Task: estimate the PET-OMAD-S (machine-learned potential) result for a SnPb2SeTe2(10-10) slab (P-3m1) (11.5 Å film).
Answer: E_surf 0.44 J m-2

Task: estimate the PBEsol+D3 result for an Ag2AlGaAs2I2(100) slab (C2) (15.3 Å film) (remark: doubtful: it includes the strain energy of another functional's geometry).
Answer: E_surf 0.59 J m-2

Task: estimate the r²SCAN result for the (001) surface of rutile VO2 (P42/mnm) (5.6 Å film) (remark: doubtful: it includes the strain energy of another functional's geometry).
Answer: E_surf 1.26 J m-2

Q: What does PBE give for an orthorhombic PtSi(001) slab (Pnma) (12.0 Å film)?
A: The E_surf is 1.43 J m-2.

Task: estimate the PBEsol result for the (010) surface of HfTiN (Cmmm) (15.0 Å film).
Answer: E_surf 2.85 J m-2

Q: What does PBE give for the (110) surface of CrFeCoSi (F-43m) (6.0 Å film) (remark: doubtful)?
A: The E_surf is 2.29 J m-2.

Q: What does PBEsol give for the (11-20) surface of InGaAsSb (P3m1) (10.7 Å film)?
A: The E_surf is 0.47 J m-2.

Task: estimate the PBEsol result for a ScInN2(11-20) slab (R-3m) (8.1 Å film).
Answer: E_surf 2.24 J m-2

Q: What does EAM (force field) give for a CoCuAl2(100) slab (Pmn2_1) (4.1 Å film)?
A: The E_surf is 1.31 J m-2.

Q: What does PBEsol give for a Cd2ZnS2Se(100) slab (I-4m2) (4.1 Å film)?
A: The E_surf is 0.34 J m-2.

Task: estimate the RPBE result for a Ti2Mo3(100) slab (C2/m) (19.0 Å film) (remark: doubtful: it includes the strain energy of another functional's geometry).
Answer: E_surf 2.27 J m-2

Task: estimate the LDA result for a HfTiN2(110) slab (P4/mmm) (6.6 Å film) (remark: doubtful: it includes the strain energy of another functional's geometry).
Answer: E_surf 1.85 J m-2

As measured, ZrO2 (monoclinic, P21/c) has a mean surface energy of 2.9 J/m² (surface enthalpy, hydrated surface, averaged over facets, calorimetry on nanoparticles).
Q: What does MACE-MPA-0 (machine-learned potential) give for an anatase-type ZrO2(100) slab (I4_1/amd) (10.1 Å film)?
A: The E_surf is 0.86 J m-2.

Q: What does PBE give for a NiAl3(010) slab (C2/m) (6.9 Å film) (remark: doubtful: it includes the strain energy of another functional's geometry)?
A: The E_surf is 1.13 J m-2.

Q: What does LDA give for a WSiGe(0001) slab (P3_212) (8.9 Å film) (remark: doubtful: it includes the strain energy of another functional's geometry)?
A: The E_surf is 1.87 J m-2.

Task: estimate the r²SCAN result for a TaNb3(110) slab (Fm-3m) (9.4 Å film) (remark: doubtful: it includes the strain energy of another functional's geometry).
Answer: E_surf 2.27 J m-2

Q: What does BLYP give for a K2HgO2(100) slab (I4/mmm) (7.8 Å film)?
A: The E_surf is 0.48 J m-2.

Q: What does r²SCAN give for a CoV2Se4(010) slab (C2/m) (5.0 Å film) (remark: doubtful: it includes the strain energy of another functional's geometry)?
A: The E_surf is 0.38 J m-2.

Q: What does PBE+D4 give for a Ga2AlAs3(11-20) slab (P3m1) (8.1 Å film) (remark: doubtful: it includes the strain energy of another functional's geometry)?
A: The E_surf is 0.87 J m-2.

Task: estimate the PET-OMat-S (machine-learned potential) result for an AlVC2(10-10) slab (P6_3mc) (5.7 Å film).
Answer: E_surf 1.55 J m-2

Q: What does PET-OMAD-S (machine-learned potential) give for the (010) surface of SrGa2Al2 (Imm2) (6.7 Å film)?
A: The E_surf is 0.75 J m-2.

Q: What does LDA give for an AgAl(11-20) slab (P-6m2) (8.9 Å film) (remark: doubtful: it includes the strain energy of another functional's geometry)?
A: The E_surf is 1.12 J m-2.

Experiment gives Pt (Fm-3m) a mean surface energy of 2.28 J/m² (polycrystal).
Task: estimate the r²SCAN result for a Pt(001) slab (7.9 Å film).
Answer: E_surf 2.06 J m-2

Task: estimate the r²SCAN result for a MoRu(11-20) slab (P-6m2) (4.1 Å film).
Answer: E_surf 2.76 J m-2

Q: What does PBE+D3 give for an InAlN2(11-20) slab (P3m1) (6.6 Å film) (remark: doubtful: it includes the strain energy of another functional's geometry)?
A: The E_surf is 1.59 J m-2.

Q: What does PBE give for a HfSnO4(010) slab (Cmmm) (6.9 Å film)?
A: The E_surf is 0.91 J m-2.

Q: What does WC give for a MoFe2B4(001) slab (Immm) (18.8 Å film) (remark: doubtful: it includes the strain energy of another functional's geometry)?
A: The E_surf is 2.77 J m-2.

Task: estimate the rev-vdW-DF2 result for the (11-20) surface of GaAlN2 (P3m1) (9.4 Å film) (remark: doubtful: it includes the strain energy of another functional's geometry).
Answer: E_surf 2.24 J m-2

Q: What does PBEsol give for a TiVGe2Si2(100) slab (C2) (4.2 Å film)?
A: The E_surf is 1.62 J m-2.

Task: estimate the rigid-ion Morse (force field) result for a Li2O(110) slab (Fm-3m) (13.1 Å film).
Answer: E_surf 0.93 J m-2

Q: What does optB88-vdW give for a Cu3Au-type TaIr3(111) slab (4.5 Å film) (remark: doubtful: it includes the strain energy of another functional's geometry)?
A: The E_surf is 3.02 J m-2.

Task: estimate the PBE+D3(BJ) result for the (010) surface of GeSiO4 (P21/c) (4.3 Å film) (remark: doubtful: it includes the strain energy of another functional's geometry).
Answer: E_surf 1.21 J m-2